Ba1 O6 Se1 Sr1 Zn1 [F4̄3m, #216] / PBEsol+D3(BJ) (remark: doubtful: the cell and its end members may not have kept one structure) / E_mix (ref. Ba₂ZnSeO₆ and Sr₂ZnSeO₆, both Fm3̄m) 10.51 meV/atom